{"compound": "the reaction CCO* → C2* + O* on Ru(0001)", "method": "harmonic transition-state theory on r2SCAN+rVV10//rev-vdW-DF2", "remark": "the same calculation in rev-vdW-DF2 missed its lab check on barriers", "lg(k_fwd/s⁻¹) at 200 °C": -8.2, "lg(k_fwd/s⁻¹) at 300 °C": -4.7, "lg(k_fwd/s⁻¹) at 400 °C": -2.3, "log10 of the reverse rate constant in s⁻¹ at 300 °C, per site at unit coverages": -7.3}
{"compound": "InGaZnO4 (amorphous, quench rate = 270 K/ps)", "system": "O atom (neighbours Ga at 1.92 Å (which has 4 O), Zn at 2.03 Å (4 O), Zn at 2.07 Å (3 O), In at 2.12 Å (5 O); 2.48 Å from the defect) at an O vacancy (charge 0; the missing O was bonded to 2 In and 1 Zn; nearest metals Zn at 1.7 Å, In at 1.9 Å, In at 2.4 Å, Zn at 2.9 Å and Zn at 3.1 Å)", "method": "LAK ΔSCF on r2SCAN geometries", "remark": "not checked against measurements; a learned potential made the glass", "O 1s core-level binding energy shift relative to the O average in the defect-free film [eV]": 0.51}
{"compound": "α-cristobalite SiO2(101) with surface densities of 2.4 × 10^14 cm⁻² OSiMe3 and 2.4 × 10^14 cm⁻² OH", "system": "etch step (*O)Si(CH3)3 + HF(g) + NH3(g) → (*O)SiF(CH3)2 + CH4(g) + NH3(g) (HF replacing CH3, with NH3 as the proton's relay), 1.63 nm^2 surface supercell", "method": "transition-state theory on ωB97M-V//r2SCAN+rVV10", "remark": "r2SCAN+rVV10 missed its lab check on barriers; a higher saddle may lie on the way", "log10 of the first-order rate constant in s⁻¹ for reaction of the adsorbed reactant at 25 °C": -23.7, "log10 of the first-order rate constant in s⁻¹ for reaction of the adsorbed reactant at 250 °C": -8.1, "log10 of the first-order rate constant in s⁻¹ for reaction of the adsorbed reactant at 600 °C": 0.3}
{"compound": "the reaction SiFI* → SiF* + I* on Si-terminated PtSi(011) (axes b < a < c)", "method": "harmonic transition-state theory on optB88-vdW//rev-vdW-DF2", "remark": "the same calculation in rev-vdW-DF2 missed its lab check on barriers", "lg(k_fwd/s⁻¹) at 200 °C": 11.4, "lg(k_fwd/s⁻¹) at 300 °C": 11.6, "lg(k_fwd/s⁻¹) at 400 °C": 11.8, "log10 of the reverse rate constant in s⁻¹ at 300 °C, per site at unit coverages": 8.1}